Calculated properties

formula & symmetry & theory & result \\
\hline
Mg1 O6 Te1 Ti1 & P-31c, No. 163 & HSE06 & calculated direct band gap 4.31 eV; calculated band gap in the presence of spin-orbit coupling 4.26 eV \\
Ag1 In1 Se1 Te1 & I212121, No. 24 & HSE06 & calculated direct band gap 0.95 eV; calculated band gap in the presence of spin-orbit coupling 0.77 eV \\
Cd1 Cu2 S1 Se3 Sn1 & Cm, No. 8 & HSE06 & calculated direct band gap 0.74 eV; calculated band gap in the presence of spin-orbit coupling 0.68 eV \\
ordered Cs0.5Rb0.5S2 & I-42d, No. 122 & HSE06 & calculated direct band gap 2.88 eV; calculated band gap in the presence of spin-orbit coupling 2.87 eV \\
GaB4As5 & C2 & HSE06 & calculated direct band gap 1.74 eV \\
Bi2 Gd8 O15 & P-3m1, No. 164 & HSE06 & calculated direct band gap 3.48 eV \\
Bi1 O3 Sr1 & C2/m, No. 12 & HSE06 & calculated direct band gap 1.92 eV \\
Cd3 Na14 O20 Sb4 & P1, No. 1 & HSE06 & calculated direct band gap 3.61 eV \\
Ge1 In1 Na1 Se4 & Pnma, No. 62 & HSE06 & calculated direct band gap 2.30 eV; calculated band gap in the presence of spin-orbit coupling 2.26 eV \\
Mo4 S30 W5 & P3, No. 143 & HSE06+D3 & calculated direct band gap 2.28 eV; calculated band gap in the presence of spin-orbit coupling 2.17 eV; calculated density 4.53 g/cm3; decomposition energy ΔE_d (compound minus competing phases) 51 meV/atom \\
ordered ZnI1.5Br0.5 & Cmc21, No. 36 & HSE06 & calculated direct band gap 3.48 eV; calculated band gap in the presence of spin-orbit coupling 3.32 eV; calculated density 4.05 g/cm3; decomposition energy ΔE_d (compound minus competing phases) 19 meV/atom \\
Y3O4F & C2/m & HSE06 & calculated direct band gap 5.87 eV \\
O3 Te1 Zr2 & P4/nmm, No. 129 & HSE06 & calculated direct band gap 1.81 eV \\
NaZnF3 & Pnma & HSE06 & calculated direct band gap 6.30 eV; calculated density 4.07 g/cm3; decomposition energy ΔE_d (compound minus competing phases) -10 meV/atom \\
B1 N1 Na2 & Imm2, No. 44 & r2SCAN & calculated direct band gap 3.17 eV \\
Ag2 Cd1 S1 Si1 Te3 & Cm, No. 8 & HSE06+D3 & calculated direct band gap 1.39 eV; calculated band gap in the presence of spin-orbit coupling 1.25 eV; calculated density 5.82 g/cm3; decomposition energy ΔE_d (compound minus competing phases) 68 meV/atom \\